According to the study of adsorption in HSE06 (starting from r2SCAN's structures), the (01-12) surface plane of VTa2Ba3O9 (space group P-3m1, trigonal) (slab: large) has an adsorption energy of CO by HSE06 of -0.89 eV.
According to the study of adsorption in HSE06 (starting from r2SCAN's structures), the (001) surface plane of Pd5Ni6Ge6 (space group Cmm2, orthorhombic) (remark: on one of two sides that nearly tie) has an adsorption energy of CO by HSE06 of -0.85 eV.
At the the study of adsorption in HSE06 (starting from r2SCAN's structures) level, the (001) surface plane of Zr4CsO3N3 (space group P21/m, monoclinic) shows an adsorption energy of CO by HSE06 of -0.09 eV.
At the the study of adsorption in HSE06 (starting from r2SCAN+rVV10's structures) level, the (131) surface of Na2HfTe3 (space group C2/m) (slab: large) shows an adsorption energy of CO by HSE06 of -0.70 eV.
At the the study of adsorption in HSE06 (starting from r2SCAN+rVV10's structures) level, the (110) surface plane of Cu2LaKSb2S6 (space group Pmn21, orthorhombic) (slab: large) shows an adsorption energy of CO by HSE06 of -0.66 eV.
At the the study of adsorption in HSE06 (starting from r2SCAN's structures) level, the (11-20) surface of ZnAlCrS4 (space group P3m1) shows an adsorption energy of CO by HSE06 of -0.93 eV.
At the the study of adsorption in HSE06 (starting from r2SCAN+D4's structures) level, the (100) surface plane of silicon diselenide (space group Fdd2, orthorhombic) (slab: large) shows an adsorption energy of CO by HSE06 of -0.02 eV.
According to the study of adsorption in HSE06 (starting from r2SCAN+rVV10's structures), the (010) surface of CoSbS (space group Pca21) has an adsorption energy of CO by HSE06 of -1.45 eV.
At the the study of adsorption in HSE06 (starting from r2SCAN's structures) level, the (110) surface plane of CuBS2 (space group I-42d, tetragonal) (slab: large) shows an adsorption energy of CO by HSE06 of -0.51 eV.
At the the study of adsorption in HSE06 (starting from r2SCAN's structures) level, the (010) surface plane of copper iron sulfide (space group Pmc21, orthorhombic) (slab: large) shows an adsorption energy of CO by HSE06 of -0.49 eV.
According to the study of adsorption in HSE06 (starting from r2SCAN's structures), the (001) surface of PdF2 (space group Pbca) (slab: large) has an adsorption energy of CO by HSE06 of -0.08 eV.
At the the study of adsorption in HSE06 (starting from r2SCAN's structures) level, the (310) surface of LiMg4CrF12 (space group P21212) shows an adsorption energy of CO by HSE06 of -0.91 eV.
At the the study of adsorption in HSE06 (starting from r2SCAN+rVV10's structures) level, the (010) surface of Ba2Sr2Sn3O10 (space group Cmce) (slab: large) shows an adsorption energy of CO by HSE06 of -0.63 eV.
At the the study of adsorption in HSE06 (starting from r2SCAN+rVV10's structures) level, the (001) surface plane of Al5MnAg8K2F28 (space group P4/m, tetragonal) (slab: large) (remark: on one of two sides that nearly tie) shows an adsorption energy of CO by HSE06 of -0.75 eV.
At the the study of adsorption in HSE06 (starting from r2SCAN+rVV10's structures) level, the (101) surface of Cu2Ga2Te3Se (space group C2) (slab: large) shows an adsorption energy of CO by HSE06 of -0.53 eV.
According to the study of adsorption in HSE06 (starting from r2SCAN+rVV10's structures), the (100) surface plane of orthorhombic perovskite barium hafnium sulfide (slab: large) has an adsorption energy of CO by HSE06 of -0.55 eV.
At the the study of adsorption in HSE06 (starting from r2SCAN's structures) level, the (110) surface plane of nickel tantalate (space group P42/mnm, tetragonal) (slab: large) shows an adsorption energy of CO by HSE06 of -0.62 eV.
According to the study of adsorption in HSE06 (starting from r2SCAN+rVV10's structures), the (001) surface of ReTe2 (space group P-1) has an adsorption energy of CO by HSE06 of 0.00 eV.
At the the study of adsorption in HSE06 (starting from r2SCAN's structures) level, the (10-1) surface plane of Ni5OF8 (space group C2/m, monoclinic) shows an adsorption energy of CO by HSE06 of -0.60 eV.
At the the study of adsorption in HSE06 (starting from r2SCAN+rVV10's structures) level, the (010) surface of ZnBeTe2 (space group Pna21) shows an adsorption energy of CO by HSE06 of -0.60 eV.
According to the study of adsorption in HSE06 (starting from r2SCAN's structures), the (001) surface plane of Li2KP (space group Pmmn, orthorhombic) (slab: large) has an adsorption energy of CO by HSE06 of -0.32 eV.
At the the study of adsorption in HSE06 (starting from r2SCAN+rVV10's structures) level, the (010) surface plane of VNiCuO4 (space group Cmcm, orthorhombic) (slab: large) shows an adsorption energy of CO by HSE06 of -0.54 eV.
At the the study of adsorption in HSE06 (starting from r2SCAN's structures) level, the (0001) surface plane of Zr3NaO2N2 (space group R-3m, rhombohedral) shows an adsorption energy of CO by HSE06 of -0.27 eV.
According to the study of adsorption in HSE06 (starting from r2SCAN's structures), the (011) surface plane of Zn5BeP4 (space group Pmmn, orthorhombic) has an adsorption energy of CO by HSE06 of -0.46 eV.
At the the study of adsorption in HSE06 (starting from r2SCAN+rVV10's structures) level, the (010) surface plane of SnPdS (space group Pca21, orthorhombic) (slab: large) shows an adsorption energy of CO by HSE06 of -0.62 eV.
At the the study of adsorption in HSE06 (starting from r2SCAN's structures) level, the (110) surface plane of NiNaRbAs2 (space group Cmcm, orthorhombic) (slab: large) shows an adsorption energy of CO by HSE06 of -0.18 eV.
At the the study of adsorption in HSE06 (starting from r2SCAN's structures) level, the (001) surface plane of silver tantalate (space group C2/m, monoclinic) (slab: large) shows an adsorption energy of CO by HSE06 of -0.73 eV.
At the the study of adsorption in HSE06 (starting from r2SCAN+rVV10's structures) level, the (011) surface plane of HfLiCsSe3 (space group Cmcm, orthorhombic) (slab: large) shows an adsorption energy of CO by HSE06 of -0.54 eV.
According to the study of adsorption in HSE06 (starting from r2SCAN's structures), the (100) surface of Co2Cr3O12 (space group Pbcn) has an adsorption energy of CO by HSE06 of -1.12 eV, an adsorption energy of H2O by HSE06 of -1.28 eV and an adsorption energy of CO less that of H2O by HSE06 of 0.16 eV.
According to the study of adsorption in HSE06 (starting from r2SCAN+rVV10's structures), the (001) surface plane of alphaII-vanadyl phosphate has an adsorption energy of CO by HSE06 of -0.04 eV.
According to the study of adsorption in HSE06 (starting from r2SCAN's structures), the (111) surface plane of cuprous oxide (space group Pn-3m, cubic) has an adsorption energy of CO by HSE06 of -1.28 eV, an adsorption energy of H2O by HSE06 of -0.91 eV and an adsorption energy of CO less that of H2O by HSE06 of -0.37 eV.
At the the study of adsorption in HSE06 (starting from r2SCAN's structures) level, the (01-11) surface plane of Al3PdNi (space group P3m1, trigonal) shows an adsorption energy of CO by HSE06 of -1.41 eV.